First-principles data

According to DFT (r2SCAN), HfRuGa (101̄0) (space group P6̄2m) has a surface energy of 2.3 J/m².